{"formula": "Ni12HgAl3", "sg": "P4/mmm", "xc": "PET-OMat-S (machine-learned potential)", "atomic volume [Å^3/atom]": 11.7}
{"formula": "tetragonal potassium lanthanum ruthenium oxide (KLaRu₂O₆)", "sg": "I-42m", "case": "(001) biaxial strain, ε = +0.75%", "xc": "r2SCAN", "atomic volume [Å^3/atom]": 12.3}
{"formula": "orthorhombic VW intermetallic", "sg": "Cmmm", "xc": "PBE", "atomic volume [Å^3/atom]": 14.8}
{"formula": "cubic technetium trioxide", "sg": "Pm-3m", "xc": "PET-MAD-S 1.6 (machine-learned potential)", "atomic volume [Å^3/atom]": 13.0}
{"formula": "GaAlN2", "sg": "P3m1", "xc": "PET-MAD-S 1.6 (machine-learned potential)", "atomic volume [Å^3/atom]": 10.9}
{"formula": "rhombohedral ordered Ta₀.₅Nb₀.₅C", "sg": "R-3m", "xc": "LDA", "atomic volume [Å^3/atom]": 10.9}
{"formula": "orthorhombic tantalum zirconium carbide (Ta₃ZrC₄)", "sg": "Cmmm", "xc": "MS2", "atomic volume [Å^3/atom]": 11.4}
{"formula": "rhombohedral mercury lanthanum telluride (HgLaTe₂)", "sg": "R-3m", "xc": "LDA", "atomic volume [Å^3/atom]": 32.1}